Simulation summary

- C40 CrSi₂ [No. 180], (0001) slab, 6.4-Å-thick slab: DFT-PBE (remark: doubtful) vacuum work function 4.3 eV [experimental value: CrSi2 (P6222): work function 3.9 eV (approximate mid-value of reported values)]
- W₄Re [No. 166], (0001) slab, 13.6-Å-thick slab: DFT-PBE vacuum work function 4.0 eV
- TaN, (11-20) film, about 9 Å thick, with V for the outermost Ta: DFT-PBE vacuum work function 4.0 eV
- TaVN₂ [No. 187], (112̄0) slab, 5.7-Å-thick slab: DFT-PBEsol vacuum work function 4.2 eV
- CaMgSi, slab model of the (010) surface, ca. 9 Å thick, outermost magnesium exchanged for lead: DFT-PBEsol vacuum work function 3.5 eV
- NiZnSn₂ [No. 164], (101̄0) slab, 7.2-Å-thick slab: DFT (LDA) vacuum work function 4.4 eV
- PtNi2Al3 [Cmmm], (100) surface, 8.3 Å film: rev-vdW-DF2 vacuum work function 5.0 eV
- Heusler FeCo2In [Fm-3m], (110) surface, 8.3 Å film: DFT-PBEsol vacuum work function 4.6 eV
- Th₂SiGe, slab model of the (010) surface, ~12 Å thick, indexed on the ordered crystal's axes, outermost Th replaced by Sc: DFT-PBEsol vacuum work function 3.7 eV
- TaMoS₄ [No. 6], two-dimensional crystal, 1-layer: PBE+D3(BJ) vacuum work function 5.9 eV
- TiMoN₂ [No. 187], (112̄0) slab, 7.2-Å-thick slab: DFT (LDA) vacuum work function 4.0 eV
- VCl3, sheet: WC vacuum work function 5.6 eV
- Zn₂Al₃ [No. 71], (010) slab, 7.1-Å-thick slab: PBE+D3 vacuum work function 3.9 eV
- Ni₃In [No. 221], (111) slab, 4.3-Å-thick slab: RPBE vacuum work function 4.3 eV
- TiMo₂ [No. 69], (010) slab, 9.1-Å-thick slab: DFT-PBE vacuum work function 4.5 eV
- FeB-type TiSi [No. 62], (010) slab, 9.1-Å-thick slab: DFT (LDA) vacuum work function 3.9 eV
- NiCu6 [C2/m], (100) surface, 12.6 Å film: DFT (LDA) vacuum work function 5.0 eV
- C54 TiSi₂ [No. 70], (001) slab, 17.0-Å-thick slab: DFT-r2SCAN vacuum work function 3.6 eV [experimental value: TiSi2 (Fddd): work function 3.95 eV]
- TiNbRu2 [P4/mmm], (110) surface, 6.5 Å film: DFT-r2SCAN vacuum work function 4.6 eV
- D0a MoNi₃, (100) slab, 8.3-Å-thick slab: DFT (LDA) vacuum work function 5.3 eV
- WMoVS₆ [No. 8], two-dimensional crystal, 1-layer: r2SCAN+D3(BJ) vacuum work function 5.9 eV
- CoAl [No. 12], (001) slab, 11.6-Å-thick slab: DFT-r2SCAN (remark: doubtful) vacuum work function 4.5 eV
- TaVC [No. 156], (112̄0) slab, 6.0-Å-thick slab: WC vacuum work function 3.2 eV
- NbS₂, two-dimensional crystal: DFT-HSE06 (remark: doubtful: this k-mesh is coarse for a metal) vacuum work function 6.2 eV